{"formula": "isolated Ni adatom on an unsupported GaSe monolayer", "xc": "r2SCAN+rVV10 + spin-orbit coupling", "remark": "the same atoms are lower as another defect; such values missed their lab check", "(0/+) CTL above the VBM [eV]": 0.62, "(0/+) CTL below the CBM [eV]": 1.95, "position of the +1/0 defect transition level relative to E_vac [eV]": -5.44, "(−/0) CTL above the VBM [eV]": 2.10, "(−/0) CTL below the CBM [eV]": 0.47, "position of the 0/-1 defect transition level relative to E_vac [eV]": -3.96}
{"formula": "nitrogen substituting for oxygen in amorphous indium gallium zinc oxide (In:Ga:Zn = 2:1:1)", "case": "O site with Zn–O = 1.94 Å and In–O = 2.12, 2.14, 2.19 Å before defect formation", "xc": "r2SCAN", "remark": "a learned potential made the glass; not checked against measurements, and a related check on crystals missed; one site in one model", "incorporation energy of ½N2 into the O vacancy (initial charge 0, final charge -1, Fermi energy at the CBM, negative if exothermic) [eV]": 0.34, "incorporation energy of ½N2 into the O vacancy (initial charge +2, final charge -1, Fermi energy at the CBM, negative if exothermic) [eV]": 0.46}